cubic FeIr3 (Pm-3m), absolute temperature 600 K / r2SCAN (remark: metallic, and in good metals electrons carry most of the heat; by PBEsol, their part is 37 W/(m K) at 300 K; the lattice part leaves out scattering by electrons, so may be too high) / phonon thermal conductivity: 3.9 W/(m K) / phonon thermal conductivity of the isotopically pure crystal: 3.9 W/(m K) / lattice thermal conductivity at a grain size of 100 nm: 3.0 W/(m K) / thermal diffusivity of the lattice: 1.3 mm²/s / isochoric volumetric heat capacity: 2.97 MJ/(m³ K) / heat-capacity-weighted anharmonic phonon linewidth as a percentage of frequency: 3.5
tetragonal Zr2TiPd4Sb4 (I-42m), absolute temperature 600 K / r2SCAN / lattice thermal conductivity (κ_l) along [100]: 4.1 W/(m K) / κ_ph ∥ b: 4.1 W/(m K) / κ_L,c: 3.8 W/(m K)
monoclinic Y3ScS6 (P21/m), absolute temperature 600 K / r2SCAN / lattice thermal conductivity (κ_l) along [100]: 1.6 W/(m K) / κ_ph ∥ b: 2.3 W/(m K) / κ_L,c: 1.6 W/(m K)
orthorhombic BeSiAsP (I212121), absolute temperature 300 K / r2SCAN / lattice thermal conductivity (κ_l) along [100]: 100 W/(m K) / κ_ph ∥ b: 110 W/(m K) / κ_L,c: 92 W/(m K)
monoclinic MnPtAsO6 (C2/c), absolute temperature 600 K / r2SCAN+U / phonon thermal conductivity: 5.9 W/(m K) / phonon thermal conductivity of the isotopically pure crystal: 5.9 W/(m K) / lattice thermal conductivity at a grain size of 100 nm: 4.5 W/(m K) / thermal diffusivity of the lattice: 1.6 mm²/s / isochoric volumetric heat capacity: 3.66 MJ/(m³ K) / heat-capacity-weighted anharmonic phonon linewidth as a percentage of frequency: 2.2
trigonal BaRhRuO6 (P312), absolute temperature 600 K / r2SCAN / lattice thermal conductivity (κ_l) along [100]: 3.5 W/(m K) / κ_ph ∥ b: 3.5 W/(m K) / κ_L,c: 1.4 W/(m K)
tetragonal Cu2MnGaS4 (I-42m), absolute temperature 300 K / r2SCAN (remark: metallic, and in good metals electrons carry most of the heat; the lattice part leaves out scattering by electrons, so may be too high) / phonon thermal conductivity: 12 W/(m K) / phonon thermal conductivity of the isotopically pure crystal: 12 W/(m K) / lattice thermal conductivity at a grain size of 100 nm: 5.1 W/(m K) / thermal diffusivity of the lattice: 6.1 mm²/s / isochoric volumetric heat capacity: 1.99 MJ/(m³ K) / heat-capacity-weighted anharmonic phonon linewidth as a percentage of frequency: 2.2
monoclinic La2PN (P2/c), absolute temperature 600 K / r2SCAN / lattice thermal conductivity (κ_l) along [100]: 1.4 W/(m K) / κ_ph ∥ b: 1.4 W/(m K) / κ_L,c: 2.4 W/(m K)
monoclinic BaMnP2O7 (P21/c), absolute temperature 600 K / r2SCAN+U / phonon thermal conductivity: 0.96 W/(m K) / phonon thermal conductivity of the isotopically pure crystal: 0.96 W/(m K) / lattice thermal conductivity at a grain size of 100 nm: 0.91 W/(m K) / thermal diffusivity of the lattice: 0.37 mm²/s / isochoric volumetric heat capacity: 2.56 MJ/(m³ K) / heat-capacity-weighted anharmonic phonon linewidth as a percentage of frequency: 7.2
monoclinic ScSi4B18C (C2/m), absolute temperature 300 K / r2SCAN / phonon thermal conductivity: 14 W/(m K) / phonon thermal conductivity of the isotopically pure crystal: 15 W/(m K) / lattice thermal conductivity at a grain size of 100 nm: 7.3 W/(m K) / thermal diffusivity of the lattice: 6.4 mm²/s / isochoric volumetric heat capacity: 2.20 MJ/(m³ K) / heat-capacity-weighted anharmonic phonon linewidth as a percentage of frequency: 0.48
monoclinic Ni5O8 (C2/m), absolute temperature 600 K / r2SCAN+U / phonon thermal conductivity: 16 W/(m K) / phonon thermal conductivity of the isotopically pure crystal: 16 W/(m K) / lattice thermal conductivity at a grain size of 100 nm: 10 W/(m K) / thermal diffusivity of the lattice: 4.1 mm²/s / isochoric volumetric heat capacity: 3.96 MJ/(m³ K) / heat-capacity-weighted anharmonic phonon linewidth as a percentage of frequency: 1.3
tetragonal Ag2ScAlTe4 (I-4), absolute temperature 300 K / r2SCAN+rVV10 / lattice thermal conductivity (κ_l) along [100]: 0.66 W/(m K) / κ_ph ∥ b: 0.66 W/(m K) / κ_L,c: 0.63 W/(m K)
triclinic Ba7Cr(BO3)6 (P-1), absolute temperature 600 K / r2SCAN+U / lattice thermal conductivity (κ_l) along [100]: 0.79 W/(m K) / κ_ph ∥ b: 0.80 W/(m K) / κ_L,c: 0.83 W/(m K)
orthorhombic FePdPt2O6 (Cmmm), absolute temperature 600 K / r2SCAN+U / lattice thermal conductivity (κ_l) along [100]: 13 W/(m K) / κ_ph ∥ b: 10 W/(m K) / κ_L,c: 20 W/(m K)
rhombohedral Ba3LaInO6 (R-3c), absolute temperature 600 K / r2SCAN / phonon thermal conductivity: 1.9 W/(m K) / phonon thermal conductivity of the isotopically pure crystal: 1.9 W/(m K) / lattice thermal conductivity at a grain size of 100 nm: 1.6 W/(m K) / thermal diffusivity of the lattice: 0.84 mm²/s / isochoric volumetric heat capacity: 2.26 MJ/(m³ K) / heat-capacity-weighted anharmonic phonon linewidth as a percentage of frequency: 7.2
monoclinic ThPo2Br2 (C2/m), absolute temperature 300 K / r2SCAN+rVV10 / lattice thermal conductivity (κ_l) along [100]: 1.2 W/(m K) / κ_ph ∥ b: 1.0 W/(m K) / κ_L,c: 0.97 W/(m K)